Simulation summary

r²SCAN predicts that Co at the coincidence-site interface joining Rh(111) to TiN(001) (most stable site, one solute atom per 1.00 nm², matched at 16:11 surface cells, rotated by 4.3°, TiN strained by 2.4% and -0.8%) (remark: an idealized interface, with no sites tried inside the TiN) has a solute-to-nearest-Rh distance for the Co solute of 2.59 angstrom, a Co solute charge from Bader analysis of 0.49 e, a Hirshfeld-partitioned magnetic moment of solute Co of 2.15 μ_B and a Voronoi atomic volume of segregated Co of 13.3 Å3.